| Crystal | Space group | Functional | Volume [Å³ per atom] |
|---|---|---|---|
| Cu2NiSiO5 | C2/m | r²SCAN+U | 12 |